Formula	Symmetry	Case	Method	Remark	Result
Sr4SnTe5	I4/mmm	+0.75% strain applied along the [001] axis	GGA-PBEsol	-	mean atomic volume 35.4 Å³ per atom
Cd2MgHg2ZnS6	Cm	ε_biax = -3% in the (001) plane, all other strains zero	r²SCAN	-	avg. NN distance rNN 2.407 Å; minimum distance from Hg to its nearest neighbors 2.486 Å; longest Hg bond length in the first coordination shell 2.529 Å
ScLaNi4	F-43m	-	PET-OMat-S (machine-learned potential)	-	incompressibility 115 GPa
MgSO4	I-4	+1% strain applied along the [001] axis	r²SCAN	-	frequency of the lowest Γ-point optical mode (negative values denote imaginary frequencies) 88.25 cm-1
SrCuYS3	Cmcm	-	HSE	-	theoretical bandgap energy 2.30 eV
SnF4	I-43m	-	r²SCAN+D3(BJ)	-	frequency of the lowest Γ-point optical mode (negative values denote imaginary frequencies) -62.80 cm-1
Al3ScO6	R-3	-	DFT-LDA	doubtful	harmonic mean of the directional hole effective masses 3.883 m_e
MgY2SiN4	I-42m	-	DFT-LDA	-	electron band mass 0.30 m_e
TaPd2	Immm	-2.25% biaxial strain parallel to (100)	SCAN+rVV10	-	density of electronic states g(E) within roughly 0.2 eV on either side of the Fermi level 0.518 states/eV per atom; Fermi velocity averaged over the Fermi surface 5.227 10⁵ m/s; strain energy per atom 13.56 meV/atom; average in-plane stress (tensile positive) -5.359 GPa
Y3Ag2	Cmmm	-	GGA-PBEsol	-	frequency of the lowest Γ-point optical mode (negative values denote imaginary frequencies) 73.33 cm-1
Si3C	C2/m	-	BLYP	-	mean atomic volume 15.9 Å³ per atom
Au3Cu	Pm-3m	-1.5% strain applied along the [111] axis	r²SCAN+D3(BJ)	-	density of electronic states g(E) within roughly 0.2 eV on either side of the Fermi level 0.302 states/eV per atom; Fermi velocity averaged over the Fermi surface 9.241 10⁵ m/s; strain energy per atom 1.248 meV/atom; uniaxial stress σ (positive in tension) -1.806 GPa